HSE06-D3(BJ)//r²SCAN+rVV10 predicts that the reaction Hf(MeCp)2Me(OMe) → Hf(MeCp)2(OMe)* + Me* (opening one of the surface's Si-O bonds; Hf(MeCp)2Me(OMe) = methoxo(methyl)bis(methylcyclopentadienyl)hafnium) on amorphous SiO2 with 4.1 Si-CH3 per nm² (1.45 nm² cell) (remark: r2SCAN+rVV10 missed its lab check on barriers; a lower path may exist; may include the release of crowding strain; one patch of a glass that a learned potential made; the slab may have a lower form) has an activation barrier from the adsorbed state of 2.10 eV and a transition-state energy relative to the separated reactants of 1.23 eV.
rev-vdW-DF2//r²SCAN+rVV10 predicts that the etch step (*Si)SiH3 → *SiH + SiH2(g) (SiH2 leaving; once the site has reacted with 2 H2) on Si(100)-2×1 with the dangling bond of every dimer atom saturated by one H (in-plane cell area of 1.18 nm²) (remark: r2SCAN+rVV10 missed its lab check on barriers; a lower path may exist; the products lie above the transition state; the saddle covers only part of the step) has a reaction barrier of 1.55 eV and a max(E_later − E_earlier) over all pairs of states on the reaction pathway, desorption included of 2.60 eV.
r²SCAN+rVV10 predicts that the reaction O-H* + HfCp(OMe)3 → O-Hf(C5H5)(OMe)2* + MeOH (HfCp(OMe)3 = (cyclopentadienyl)trimethoxohafnium) on OH-terminated amorphous HfO2 (6.7 OH nm⁻²) (supercell area of 1.19 nm²) (remark: this method missed its lab check on barriers; one patch of a glass that a learned potential made) has an activation barrier from the adsorbed state of 0.91 eV and a transition-state energy relative to the separated reactants of -2.00 eV.
rev-vdW-DF2//r²SCAN+rVV10 gives the reaction O-H* + Mo(PhEt)2 → O-Mo(PhEt)(PhEt·H)* (Mo(PhEt)2 = bis(ethylbenzene)molybdenum) on hydroxylated monoclinic ZrO2(-111), with 4.5 bridging OH per nm² (1.33 nm² cell) (remark: r2SCAN+rVV10 missed its lab check on barriers; a lower path may exist) an activation barrier from the adsorbed state of 1.36 eV and a transition-state energy relative to the separated reactants of 0.45 eV.
rev-vdW-DF2//r²SCAN+rVV10 gives the etch step *Rh + *Cl → RhCl(g) (the Rh is an adatom, and takes Cl from the terrace) on Rh(111) with 1.0 Cl per nm² on its terrace (0.99 nm² cell) (remark: not checked against measurements; its electronic state is in doubt; r2SCAN+rVV10's magnetism here may be an artefact) an energy barrier of 0.25 eV and an ETS − E_products(ads) of 0.27 eV.
optB88-vdW//r²SCAN+rVV10 gives the reaction O-H* + Si(nBu)(OH)3 → O-Si(nBu)(OH)2* + H2O (Si(nBu)(OH)3 = butyltrihydroxysilane) on OH-terminated amorphous Al2O3 (7.2 OH nm⁻²) (supercell area of 1.11 nm²) (remark: r2SCAN+rVV10 missed its lab check on barriers; a lower path may exist; one patch of a glass that a learned potential made; the saddle covers only part of the step; the slab has a lower form) an activation barrier from the adsorbed state of 1.27 eV and a transition-state energy relative to the separated reactants of -0.84 eV.
optB88-vdW//r²SCAN+rVV10 gives the reaction N-H* + RuO4 → N-RuO3(OH)* on β-Si3N4(0001) with 6.0 OH/nm² and 6.0 NH/nm² (supercell area of 1.50 nm²) (remark: r2SCAN+rVV10 missed its lab check on barriers; a lower path may exist; the slab has a lower form) an activation barrier from the adsorbed state of 2.19 eV and a transition-state energy relative to the separated reactants of 1.72 eV.
RPBE//r²SCAN+rVV10 gives the etch step (*Ge)SiCl3 → *GeCl + SiCl2(g) (SiCl2 leaving; once the site has reacted with 2 HCl) on Cl-terminated Si0.5Ge0.5(100)-(2×1) with one Cl per dimer atom (Si center with initial d(Si–Cl) = 2.03, 2.03, 2.04 Å and d(Si–Ge) = 2.43 Å, breaking both the 2.03 and 2.43 Å bonds, cell area 1.22 nm²) (remark: r2SCAN+rVV10 missed its lab check on barriers; includes the strain of a crowded layer; one random arrangement of the alloy) a reaction barrier of 1.43 eV.